First-principles data

At the rMS-RPBEl level, PdFeOTe (P4/nmm, tetragonal) (remark: doubtful: it includes the strain energy of another functional's geometry) shows an energy of formation of -0.5 eV per atom.

According to DFT (PBEsol), a (010)-oriented surface of CaRh2B2 (Fddd, orthorhombic) (film 4.6 angstroms in thickness) has a density of states within about 0.2 eV of the Fermi level of 0.435 states/eV per atom.

At the DFT (PBEsol) level, a La substitutional on Y (next to 6 S) in Y6Se2S3 (C2/m, monoclinic) (1 out of 18) shows a substitution energy of -0.1 eV.

According to HSE12, a (100)-oriented surface of Pd8InAl2 (C2/m, monoclinic) (film 19.3 angstroms in thickness) has a work function of 4.4 eV.

According to SevenNet-l3i5 (machine-learned potential), Rh substituting for Ti in Ti3Al (P63/mmc) (1 in 18) has a substitution energy of -1.1 eV.

At the hybrid DFT (HSE06) level, a (100)-oriented surface of Fe4Pt4Ni (I4/mmm, tetragonal) (film 8.1 angstroms in thickness) (remark: doubtful: the run may have ended in a false, metastable or unconverged electronic or spin state) shows a net moment of 1.7 μB per atom.

At the HSE06@PBE level, a (100)-oriented surface of Li2SnO3 (lithium metastannate) (Cmc21, orthorhombic) (film 10.1 angstroms in thickness) shows a theoretical band gap of 3.9 eV.

According to hybrid DFT (HSE06), a (100)-oriented film of Fe10Si (thickness t ≈ 10 Å) has a density of states within about 0.2 eV of the Fermi level of 0.249 states/eV per atom, a spin polarisation near the Fermi level of -15.14 % and a largest spin moment on one atom of 3.266 μB.

At the DFT (PBEsol) level, a neutral Te-site vacancy (7-fold site) in K3SiTe3 (C2/m, monoclinic) (28-atom simulation cell, with respect to the elemental phases) shows a defect formation energy of 1.9 eV.

According to DFT (r2SCAN), Ni5In3 (Cmmm) has a lattice constant a of 6.941 Å, a lattice constant b of 8.034 Å, a lattice constant c of 4.003 Å, a density of 9.491 g/cm³, a mean distance to the nearest neighbour of 2.598 Å and a mean distance from In to its 12 nearest neighbours of 2.730 Å.

According to SevenNet-l3i5+D3(BJ) (machine-learned potential), a (110)-oriented surface of Ca2HgSn (Fm-3m, cubic) (film 10.7 angstroms in thickness) has a surface energy of 0.6 J/m².

According to DFT (PBEsol), ZrSnS2Se2 (Cm) has a density of states within about 0.4 eV of the Fermi level of 0.146 states/eV per atom.